Calculations on a Si dangling bond (backed by two O and one Si) near the interface of SiO2 on Si(110) (1.4 Å into the amorphous SiO2 from interface 1, total charge 0, reaction: Si• + H2 → Si-H + H) with LC-ωPBE (remark: one path at one site in one model; the released atom ends up bonded, not free; the same calculation in HSE06 missed its lab check) yield an activation energy of the forward reaction of 0.78 eV, a reverse barrier of 0.65 eV and a reaction energy (negative = exothermic) of 0.13 eV.
Calculations on O-vacancy defect near the interface between Si$_4$O$_5$N$_2$ and Si(001) (4.7 Å into the amorphous Si4O5N2 from interface 1, total charge 0, reaction: among the atoms of Si-Si + H2, a step that breaks H-H and forms Si-H and Si-H) with HSE06 (remark: one path at one site in one model; a more direct path may be much lower; may include a change elsewhere in the stack; not checked against measurements) yield an activation energy of the forward reaction of 1.14 eV and a reverse barrier of 3.88 eV.
With HISS, we obtain for a regular carbon-carbon bond close to the polar-face 4H-SiC/SiO$_2$ interface in model 4 (1.1 Å into the 4H-SiC from interface 1, the Si face, (0001), of 4H-SiC against SiO2, total charge 0, reaction: C-C + H2 → C-H + H-C) (remark: one path at one site in one model; not checked against measurements) an activation energy of the forward reaction of 3.73 eV, a reverse barrier of 3.86 eV and a reaction energy (negative = exothermic) of -0.13 eV.
Calculations on a Si dangling bond (backed by two Si and one Ge, a centre of the Pb family) near the interface of SiO2 on Si0.75Ge0.25(001) strained to Si (0.9 Å into the Si0.75Ge0.25 from interface 1, total charge 0, reaction: Si-Cl + H2O → Si-OH + HCl) with HSE06 (remark: one path at one site in one model; not checked against measurements) yield an activation energy of the forward reaction of 0.66 eV, a reverse barrier of 0.19 eV and a reaction energy (negative = exothermic) of 0.47 eV.
With RPBE, we obtain for an O vacancy near the interface of amorphous SiO2 on amorphous InGaZnO4 (0.1 Å into the amorphous SiO2 from interface 2, total charge 0, reaction: the O vacancy + H2 → 2 H on its cations) (remark: one path at one site in one model; not checked against measurements) an activation energy of the forward reaction of 1.23 eV, a reverse barrier of 1.96 eV and a reaction energy (negative = exothermic) of -0.73 eV.